Calculated properties

DFT-HSE06 gives interstitial Fe in Ta3N5 (Cmcm) (remark: a lower state may be missing; less sure for a partly filled d or f shell; a charge may not be stable; this method missed its lab check) a (+4/+3) thermodynamic transition level above the valence band edge of 0.24 eV and a (+4/+3) thermodynamic transition level below the conduction band edge of 2.03 eV.
rev-vdW-DF2 gives an adatom of Zr on free-standing monolayer 2H-MoSe2 (remark: the same atoms are lower as another defect; such values missed their lab check) a (+1/0) thermodynamic transition level above the valence band edge of 0.74 eV, a (+1/0) thermodynamic transition level below the conduction band edge of 0.76 eV, a vacuum-aligned ε(+1/0) of -4.80 eV, a (0/-1) thermodynamic transition level above the valence band edge of 1.61 eV, a (0/-1) thermodynamic transition level below the conduction band edge of -0.12 eV and a vacuum-aligned ε(0/-1) of -3.92 eV.
DFT-HSE06 predicts that Si replacing Ga complexed with a Zn-on-Ga antisite defect in InGaZnO4 (IGZO) (P2/m, No. 10) (cation-ordered structure, total magnetic moment 1 μB for q = +1 and 0 μB for q = 0) has a (+1/0) thermodynamic transition level above the valence band edge of 0.32 eV and a (+1/0) thermodynamic transition level below the conduction band edge of 2.70 eV.
DFT-HSE06 predicts that a Cr interstitial defect in 2H-tungsten diselenide (remark: a lower state may be missing; less sure for a partly filled d or f shell; a charge may not be stable; this method missed its lab check) has a (+2/+1) thermodynamic transition level above the valence band edge of 0.06 eV.
DD-RSH-CAM gives Sb on Zn's site in MgZn7Se8 (F-43m) (an ordered alloy, on the 4b site with 4 Se neighbours at a mean 2.47 Å) a (+3/+2) thermodynamic transition level above the valence band edge of 0.34 eV, a (+3/+2) thermodynamic transition level below the conduction band edge of 2.86 eV, a (+2/+1) thermodynamic transition level above the valence band edge of 0.74 eV, a (+2/+1) thermodynamic transition level below the conduction band edge of 2.46 eV, a (+1/0) thermodynamic transition level above the valence band edge of 2.30 eV and a (+1/0) thermodynamic transition level below the conduction band edge of 0.90 eV.
DFT-HSE06 predicts that Er on Ti's site in rutile TiO2 (P42/mnm) (remark: the host's gap is unsure; not checked against measurements; 4f levels left out) has a (+1/-1) thermodynamic transition level above the valence band edge of 0.63 eV and a (+1/-1) thermodynamic transition level below the conduction band edge of 2.78 eV.
DFT-r2SCAN predicts that Sc replacing Y in C-type yttria (on Y bonded to 6 O at 2.28 Å on average, magnetization 0 μB per cell at charge 0 and 1 μB per cell at charge -1) (remark: the host itself traps this carrier about as well; this method missed its lab check) has a (0/-1) thermodynamic transition level above the valence band edge of 4.63 eV and a (0/-1) thermodynamic transition level below the conduction band edge of 0.04 eV.
DFT-HSE06 predicts that vanadium (V, which isn't a vacancy) on Dy's site in Dy2O3 (Ia-3) (on the 24d site with 6 O neighbours at a mean 2.28 Å) (remark: less sure for a partly filled d or f shell; the host's gap may be too narrow; this method missed its lab check) has a (+2/+1) thermodynamic transition level above the valence band edge of 1.87 eV, a (+2/+1) thermodynamic transition level below the conduction band edge of 3.59 eV, a (+1/0) thermodynamic transition level above the valence band edge of 2.70 eV, a (+1/0) thermodynamic transition level below the conduction band edge of 2.77 eV, a (0/-1) thermodynamic transition level above the valence band edge of 4.45 eV and a (0/-1) thermodynamic transition level below the conduction band edge of 1.02 eV.
DFT-HSE06 predicts that Cl on As's site in Al2SbAs (P-4m2) (an ordered alloy) (remark: spin-orbit coupling matters here, and is left out) has a (+2/0) thermodynamic transition level above the valence band edge of 0.75 eV and a (+2/0) thermodynamic transition level below the conduction band edge of 0.59 eV.
DFT-HSE06 gives B replacing Al complexed with Ca replacing Al in AlN (aluminum nitride) (minimum-energy configuration at every charge state) (remark: not checked against measurements) a (0/-1) thermodynamic transition level above the valence band edge of 1.55 eV, a pressure dependence of the (0/-1) level above E_V, d(E_T − E_V)/dP of -12 meV/GPa and a ∂(E_CBM − ε(0/-1))/∂P of 56 meV/GPa.
r2SCAN with HSE06 band edges gives interstitial Ag in Ga3AlP4 (P-43m) (an ordered alloy) (remark: a lower state may be missing; less sure for a partly filled d or f shell) a (+1/-1) thermodynamic transition level above the valence band edge of 1.88 eV and a (+1/-1) thermodynamic transition level below the conduction band edge of 0.41 eV.
r2SCAN with HSE06 band edges gives Mn replacing In in ordered In0.125Al0.875N (Cm, No. 8) (ordered phase of the alloy) (remark: less sure for a partly filled d or f shell; the host's gap may be too narrow; this method missed its lab check) a (+2/+1) thermodynamic transition level above the valence band edge of 1.22 eV, a (+2/+1) thermodynamic transition level below the conduction band edge of 3.31 eV, a (+1/0) thermodynamic transition level above the valence band edge of 1.83 eV, a (+1/0) thermodynamic transition level below the conduction band edge of 2.70 eV, a (0/-1) thermodynamic transition level above the valence band edge of 2.60 eV and a (0/-1) thermodynamic transition level below the conduction band edge of 1.93 eV.
r2SCAN+rVV10 with HSE06 band edges + a hydrogenic model with r2SCAN's band mass predicts that Ca replacing Sb in tellurantimony (antimony(III) telluride) (remark: an unsure finite-size correction; spin-orbit coupling matters here, and is left out; this method missed its lab check) has a (0/-1) thermodynamic transition level above the valence band edge of 0.00 eV and a (0/-1) thermodynamic transition level below the conduction band edge of 0.43 eV.
HISS gives Ta replacing Ga in beta-gallium(III) oxide (C2/m, No. 12) (on Ga bonded to 6 O at 2.00 Å on average, magnetization 0 μB per cell at charge +2 and 1 μB per cell at charge +1) (remark: this method missed its lab check) a (+2/+1) thermodynamic transition level above the valence band edge of 4.40 eV and a (+2/+1) thermodynamic transition level below the conduction band edge of 0.99 eV.
G₀W₀@r2SCAN + r2SCAN relaxation energies predicts that a C interstitial defect in cubic zinc sulphide (remark: a lower state may be missing; a charge may not be stable; the host's gap may be too narrow; not converged with the cell's size; not checked against measurements) has a (+2/+1) thermodynamic transition level above the valence band edge of 0.87 eV.
DFT-HSE06 predicts that Si replacing Hf complexed with a vacant O site in ordered Hf0.5Zr0.5O2 (Pc, No. 7) (2Hf+1Zr-coordinated O site (mean 2.11 Å), net spin polarization 0 μB in the 0 charge state and 1 μB in the -1 charge state, 0 state taken in its metastable configuration) has a (0/-1) thermodynamic transition level above the valence band edge of 4.64 eV and a (0/-1) thermodynamic transition level below the conduction band edge of 0.97 eV.
r2SCAN with HSE06 band edges predicts that a Ni interstitial defect in magnesium aluminate spinel (remark: a lower state may be missing; less sure for a partly filled d or f shell; an unsure finite-size correction; the carriers may be the host's own; a charge may not be stable; the host's gap may be too narrow) has a (+4/+3) thermodynamic transition level above the valence band edge of 0.51 eV, a (+4/+3) thermodynamic transition level below the conduction band edge of 6.67 eV, a (+3/+2) thermodynamic transition level above the valence band edge of 0.62 eV and a (+3/+2) thermodynamic transition level below the conduction band edge of 6.56 eV.
DFT-r2SCAN gives Cr on Zn's site in wurtzite ZnO (P63mc) (in its lowest form at each charge) (remark: not checked against measurements) a (+2/+1) thermodynamic transition level above the valence band edge of 0.92 eV, a pressure dependence of the (+2/+1) level above E_V, d(E_T − E_V)/dP of -23 meV/GPa and a ∂(E_CBM − ε(+2/+1))/∂P of 33 meV/GPa.
r2SCAN+rVV10 with HSE06 band edges predicts that a Ti interstitial defect in orthorhombic antimony triselenide (remark: a lower state may be missing; less sure for a partly filled d or f shell; a charge may not be stable) has a (+4/+3) thermodynamic transition level above the valence band edge of 0.81 eV, a (+4/+3) thermodynamic transition level below the conduction band edge of 0.60 eV, a (+3/+2) thermodynamic transition level above the valence band edge of 1.00 eV, a (+3/+2) thermodynamic transition level below the conduction band edge of 0.41 eV, a (-1/-2) thermodynamic transition level above the valence band edge of 1.35 eV and a (-1/-2) thermodynamic transition level below the conduction band edge of 0.06 eV.
DFT-HSE06 gives As-for-Ga substitution in a freestanding monolayer of GaSe (remark: a charge is only barely stable; such values missed their lab check) a (+2/+1) thermodynamic transition level above the valence band edge of 0.12 eV, a (+2/+1) thermodynamic transition level below the conduction band edge of 2.73 eV and a vacuum-aligned ε(+2/+1) of -6.19 eV.
DFT-r2SCAN gives interstitial Au in zinc-blende GaAs (F-43m) (net spin 1 μB at charge 0 and 0 μB at charge -1, in a metastable form at charge -1) (remark: one charge is never the lowest (negative U); this method missed its lab check) a (0/-1) thermodynamic transition level above the valence band edge of 0.87 eV and a (0/-1) thermodynamic transition level below the conduction band edge of 0.09 eV.
DFT-r2SCAN predicts that O replacing F complexed with a vacant F site in cubic calcium fluoride (minimum-energy configuration at every charge state) (remark: not checked against measurements) has a (0/-1) thermodynamic transition level above the valence band edge of 7.09 eV, a pressure dependence of the (0/-1) level above E_V, d(E_T − E_V)/dP of 30 meV/GPa and a ∂(E_CBM − ε(0/-1))/∂P of 37 meV/GPa.
DFT-HSE06 gives Mg replacing Al complexed with a H interstitial defect in rhombohedral perovskite LAO (minimum-energy configuration at every charge state) (remark: not checked against measurements) a (+1/0) thermodynamic transition level above the valence band edge of 0.21 eV.
HSEsol gives Lu replacing Hf complexed with Nb replacing Hf in m-hafnia (minimum-energy configuration at every charge state) (remark: not checked against measurements) a (+1/0) thermodynamic transition level above the valence band edge of 0.24 eV, a pressure dependence of the (+1/0) level above E_V, d(E_T − E_V)/dP of 6 meV/GPa and a ∂(E_CBM − ε(+1/0))/∂P of 5 meV/GPa.